First-principles data

compound	space group	theory	result
BeCo2O4	Pnma	r2SCAN+U+rVV10	bulk modulus K 258 GPa
Pd3BH	R3c	r2SCAN	volume 11.3 Å3/atom
Ir2Pt6BeSi3 (310)	Cmmm	r2SCAN	surface energy per unit area 2.14 J/m^2
AuInSiTe4	I-4	HSE06	theoretical band-gap energy 1.54 eV
Be2SiS4	I-4	r2SCAN	E_form -0.97 eV/atom
RhSiSe	P2_13	r2SCAN+rVV10	net magnetization 0.00 Bohr magnetons per atom
BeSiS3	P42/mnm	time-dependent r2SCAN	TDDFT principal electron energy-loss peak position 20.4 eV
SnBi8Se	R-3m	r2SCAN+rVV10, for the best-conducting or the mean polarisation	lowest plasmon energy for the electric field along the most conductive direction or averaged over directions 5.48 eV